Simulation summary

PBEsol predicts that an adsorbed palladium cluster of 4 atoms on clean RuAl(110) (unreacted with the surface) (remark: the same calculation in r2SCAN+rVV10 missed its lab check) has a relative energy of the upright or heaped isomer with respect to the flat-lying isomer of 1.63 eV.

r2SCAN+rVV10 predicts that Co_6 cluster on the clean α-MoO3(010) surface (unreacted with the surface) (remark: this method missed its lab check; an atom lies within the surface; may include a change of the surface itself; the flat form isn't level) has a relative energy of the upright or heaped isomer with respect to the flat-lying isomer of 0.22 eV.

r2SCAN+rVV10 predicts that an adsorbed bismuth cluster of 6 atoms on clean ZrN(100) (unreacted with the surface) (remark: this method missed its lab check; the program warned about an electronic state; the flat form isn't level) has a relative energy of the upright or heaped isomer with respect to the flat-lying isomer of 0.20 eV.

RPBE gives a 6-atom Ni cluster on bare TiC(100) (unreacted with the surface) (remark: the same calculation in r2SCAN+rVV10 missed its lab check; the program warned about an electronic state) a relative energy of the upright or heaped isomer with respect to the flat-lying isomer of -0.02 eV.

PBEsol predicts that a supported Cu_4 cluster on bare m-WO3(001) (unreacted with the surface) (remark: the same calculation in r2SCAN+rVV10 missed its lab check; the flat form isn't level) has a relative energy of the upright or heaped isomer with respect to the flat-lying isomer of 0.06 eV.

HSE06+D3(BJ)//r2SCAN+rVV10 gives a 6-atom Ta cluster on bare β-Si3N4(0001) (unreacted with the surface) (remark: the same calculation in r2SCAN+rVV10 missed its lab check; an atom lies within the surface; rests on an intact structure that is metastable against reacting with the surface; the surface is metastable, as it has a lower form; the flat form isn't level) a relative energy of the upright or heaped isomer with respect to the flat-lying isomer of 0.44 eV.

HSE06+D3(BJ)//r2SCAN+rVV10 predicts that Ni_6 cluster on monolayer MoTe2 (unreacted with the surface) (remark: the same calculation in r2SCAN+rVV10 missed its lab check; an atom lies within the surface; rests on an intact structure that is metastable against reacting with the surface; the flat form isn't level) has a relative energy of the upright or heaped isomer with respect to the flat-lying isomer of -0.33 eV.

r2SCAN+rVV10 gives Zn_6 cluster on monolayer MoSe2 (unreacted with the surface) (remark: this method missed its lab check; a larger cell may hold a lower, longer shape) a relative energy of the upright or heaped isomer with respect to the flat-lying isomer of 0.28 eV.

r2SCAN+rVV10 gives a 5-atom Pd cluster on bare TaC(100) (unreacted with the surface) (remark: this method missed its lab check) a relative energy of the upright or heaped isomer with respect to the flat-lying isomer of -0.06 eV.

PBEsol gives Bi4 cluster on Ag(111) (unreacted with the surface) (remark: the same calculation in r2SCAN+rVV10 missed its lab check) a relative energy of the upright or heaped isomer with respect to the flat-lying isomer of 1.39 eV.

rev-vdW-DF2 gives an adsorbed Mg4 cluster on the basal plane of monolayer 1T-HfS2 (unreacted with the surface) (remark: the same calculation in r2SCAN+rVV10 missed its lab check; the flat form isn't level) a relative energy of the upright or heaped isomer with respect to the flat-lying isomer of -0.06 eV.

r2SCAN+rVV10 gives a supported Ir_4 cluster on bare m-ZrO2(-111) (unreacted with the surface) (remark: this method missed its lab check) a relative energy of the upright or heaped isomer with respect to the flat-lying isomer of -0.27 eV.

r2SCAN+rVV10 in VASP predicts that Nb_4 cluster on monolayer WS2 (unreacted with the surface) (remark: this method missed its lab check) has a relative energy of the upright or heaped isomer with respect to the flat-lying isomer of -0.77 eV.

r2SCAN+rVV10 gives a 5-atom Re cluster on bare θ-TaN(0001), ending in Ta (unreacted with the surface) (remark: this method missed its lab check; a larger cell may hold a lower, longer shape; the program warned about an electronic state; the slab's magnetism may be an artefact) a relative energy of the upright or heaped isomer with respect to the flat-lying isomer of 1.81 eV.

HSE06+D3(BJ)//r2SCAN+rVV10 predicts that Ru_6 on Si(111):CH3, one CH3 per outermost Si atom (unreacted with the surface) (remark: the same calculation in r2SCAN+rVV10 missed its lab check; may include a change of the surface itself; an atom lies within the surface; the lowest form lies wholly beneath the top layer; the program warned about an electronic state; the flat form isn't level) has a relative energy of the upright or heaped isomer with respect to the flat-lying isomer of 0.94 eV.

PBEsol predicts that Sb_2 on OH-covered monoclinic HfO2(-111) (terminal OH: 2.3 nm⁻², bridging OH: 2.3 nm⁻²) (unreacted with the surface) (remark: the same calculation in r2SCAN+rVV10 missed its lab check) has a relative energy of the upright or heaped isomer with respect to the flat-lying isomer of 0.46 eV.

RPBE predicts that a 3-atom Sb cluster on Ru(0001), with a quarter layer of O in hcp hollows (2×2) (unreacted with the surface) (remark: the same calculation in r2SCAN+rVV10 missed its lab check) has a relative energy of the upright or heaped isomer with respect to the flat-lying isomer of 2.11 eV.

HSE06+D3(BJ)//r2SCAN+rVV10 predicts that an adsorbed niobium cluster of 2 atoms on clean MgO(100) (unreacted with the surface) (remark: the same calculation in r2SCAN+rVV10 missed its lab check; the heaped form may be barely stable, or a saddle) has a relative energy of the upright or heaped isomer with respect to the flat-lying isomer of 1.70 eV.

PBEsol gives a 4-atom Mn cluster on bare RuO2(110) (unreacted with the surface) (remark: the same calculation in r2SCAN+rVV10 missed its lab check; rests on an intact structure that is metastable against reacting with the surface; the slab's magnetism may be an artefact) a relative energy of the upright or heaped isomer with respect to the flat-lying isomer of 1.04 eV.

r2SCAN+rVV10 predicts that Ag_3 on Mo(110)-(2×1)-O (0.5 ML, threefold hollow sites) (unreacted with the surface) (remark: this method missed its lab check) has a relative energy of the upright or heaped isomer with respect to the flat-lying isomer of 0.69 eV.

PBEsol predicts that an adsorbed In5 cluster on the basal plane of monolayer 1T-PtSe2 (unreacted with the surface) (remark: the same calculation in r2SCAN+rVV10 missed its lab check) has a relative energy of the upright or heaped isomer with respect to the flat-lying isomer of 0.40 eV.

r2SCAN+rVV10 predicts that a cluster of 2 Au atoms on bare CoSi2(111) ending in Si-Co-Si (unreacted with the surface) (remark: this method missed its lab check; the heaped form may be barely stable, or a saddle) has a relative energy of the upright or heaped isomer with respect to the flat-lying isomer of 1.98 eV.

RPBE gives Al_4 on TiN(111):NH, with NH in all sites of the next N layer (unreacted with the surface) (remark: the same calculation in r2SCAN+rVV10 missed its lab check; rests on an intact structure that is metastable against reacting with the surface; an idealized termination) a relative energy of the upright or heaped isomer with respect to the flat-lying isomer of -0.75 eV.

RPBE gives Zn 2-atom cluster on the bare (001) face of tetragonal W2N (β-Mo2N-type) (unreacted with the surface) (remark: the same calculation in r2SCAN+rVV10 missed its lab check; the surface is metastable, as it has a lower form) a relative energy of the upright or heaped isomer with respect to the flat-lying isomer of 0.44 eV.